Simulation summary

formula	system	theory	remark	result
W substituting for Al at the Σ3 (111)[1-10] symmetric tilt grain boundary in CsCl-type NiAl	substituting for Al 1.8 Å from the boundary plane, one solute atom per 0.57 nm²	r²SCAN	not checked against measurements	solute binding energy relative to a substitutional site in bulk NiAl, negative if bound -0.46 eV
Ni substituting for Al at the metastable form of the coincidence interface of NiAl(110) with N-terminated wurtzite AlN(000-1)	1 antisite/0.93 nm², 8:11 surface-cell match, twist angle 12.4°, strain in AlN of 3.7% and -2.7%	r²SCAN	not checked against measurements; an idealized interface, with no sites tried inside the AlN; the clean interface may be only metastable	E_seg at the most stable segregation site, relative to a substitutional site in bulk NiAl (negative if bound) -0.55 eV
S substituting for Al at the coincidence interface of NiAl(110) with bcc Ta(110)	substituting on the most compressed Al site, one solute atom per 0.70 nm², matched at 2:3 surface cells, rotated by 0°, Ta strained by 0.1% and 0.1%	r²SCAN	not checked against measurements; an idealized interface, with no sites tried inside the Ta	solute binding energy relative to a substitutional site in bulk NiAl, negative if bound -0.10 eV
Cl substituting for Ni at the coincidence interface of NiAl(110) with Ta-terminated WC-type TaN(0001)	one solute atom per 1.51 nm², matched at 13:20 surface cells, rotated by 16.1°, TaN strained by 1.5% and -0.6%	GGA-PBEsol	not checked against measurements; an idealized interface, with no sites tried inside the TaN	E_seg at the most stable segregation site, relative to a substitutional site in bulk NiAl (negative if bound) -1.42 eV